First-principles data

Formula	Space group	Case	Method	Remark	Work function φ [eV]
BaSr2CaSb2O	I4mm	(100) surface, 7.4 Å film	DFT (PBEsol)	-	3.0
tetragonal ordered Mg0.8Zn0.2Rh(110) slab	P4/mmm	6.5 Å thick film	DFT (PBEsol)	-	4.5
InSn3Bi	P21/m	(010) surface, 6.0 Å film	MS-PBEl	-	3.8
ZrIrCuAl	F-43m	(110) surface, 8.9 Å film	HSEsol	-	3.9
cubic MgPtIn(110) slab	F-43m	11.1 Å thick film	DFT (r2SCAN)	-	4.0
tetragonal YMnFeSi2(100) slab	I-4m2	7.7 Å thick film	mBEEF	doubtful	4.3
tetragonal RhGa3(100) slab	P4_2/mnm	16.2 Å thick film	DFT (PBEsol)	-	4.5
orthorhombic WPd2(100) slab	Immm	4.1 Å thick film	DFT (PBEsol)	-	4.9